Calculated properties

r²SCAN predicts that one Ar atom captured by the Al monovacancy in nickel monoaluminide (Pm-3m) (Ar adjacent to 8 Ni and 6 Al) has a vibrational energy ħω of Ar in the fixed host (lowest of three modes) of 23 meV, a vibrational energy ħω of Ar in the fixed host (middle of three modes) of 23 meV and a vibrational energy ħω of Ar in the fixed host (highest of three modes) of 23 meV.